First-principles data

Compound & Case & Method & Remark & log10 of the site-normalized net reaction rate in s⁻¹ at 250 °C, with competing channels neglected & log10 of the site-normalized net reaction rate in s⁻¹ at 400 °C, with competing channels neglected & log10 of the site-normalized net reaction rate in s⁻¹ at 550 °C, with competing channels neglected \\
\hline
TiN(111) + 1 ML O (next-layer N sites) + 1/3 ML H (on O) & reaction O-[C5H13O2Si]* + MoO2Cl2 → O-MoO2Cl* + [C5H13O2Si]Cl at a full inhibitor layer of trimethoxy(propyl)silane (bound by Si(nPr)(OMe)3 + H* → SiC5H13O2* + CH4O; 1.8 per nm²), supercell area 1.62 nm², p_gas = 10 Pa & transition-state theory on optB88-vdW//r²SCAN+rVV10 & not checked against measurements; a surface atom is drawn up, over an unknown barrier; from a constrained structure, not a true saddle; other bonds change too; the adsorbed precursor is ionized, so this holds only at about one per cell; with estimated vibrations & -3.3 & -2.3 & -2.0 \\